Simulation summary

polar Pca2₁ phase of Hf0.5Zr0.5O2 with 3.12 cat.% Ca and compensating vacancies on 1.56% of O sites, Zr16Hf15CaO63 SQS (one configuration), (111) film strained biaxially by +1%, collective polarization reversal, o-t-o path / r²SCAN (remark: the same calculation in r2SCAN+rVV10 missed its lab check; real films switch at far lower fields) / forward intrinsic coercive field (maximum-slope estimate from the switching path): 10.9 MV/cm / intrinsic coercive field from the maximum slope of the switching path, backward: 7.3 MV/cm
Dy-doped wurtzite GaN with Dy on 33.3% of cation sites, no applied stress, one quasirandom Ga32Dy16N48 supercell, single-domain homogeneous reversal by way of the h-BN-type structure / PBEsol (remark: the same calculation in r2SCAN+rVV10 missed its lab check; real films switch at far lower fields) / forward intrinsic coercive field (maximum-slope estimate from the switching path): 21.6 MV/cm / intrinsic coercive field from the maximum slope of the switching path, backward: 21.9 MV/cm
polar orthorhombic (Pca21) ZrO2 with Sr on 3.12% of the cation sites and compensating vacancies on 1.56% of the O sites, (001) film at -1% biaxial strain, one quasi-random Zr31SrO63 cell, uniform polarization reversal with oxygen crossing the cation planes, through Pbcm / PBEsol (remark: the same calculation in r2SCAN+rVV10 missed its lab check; real films switch at far lower fields) / forward intrinsic coercive field (maximum-slope estimate from the switching path): 15.5 MV/cm / intrinsic coercive field from the maximum slope of the switching path, backward: 15.5 MV/cm
ZrO2 in the polar orthorhombic Pca2_1 structure with La replacing 6.25% and Ge replacing 3.12% of the cations, charge-balanced by vacancies on 1.56% of the O sites, zero stress, single Zr29La2GeO63 SQS, homogeneous polarization switching via the tetragonal phase / PBEsol (remark: the same calculation in r2SCAN+rVV10 missed its lab check; probably an upper bound; real films switch at far lower fields) / forward intrinsic coercive field (maximum-slope estimate from the switching path): 8.0 MV/cm / intrinsic coercive field from the maximum slope of the switching path, backward: 6.4 MV/cm